[G₀W₀@r2SCAN] Sr4Al6O13 (I-43m), start: r²SCAN, carriers: electrons: G0W0 electron effective mass along the lightest direction = 0.41 m_e, largest principal electron effective mass (G₀W₀) = 0.41 m_e, assured electron density-of-states effective mass (G0W0) = 0.40 m_e, G0W0 Fermi surface complexity factor for electrons = 1, assured Fermi surface complexity factor for electrons from G0W0 = 1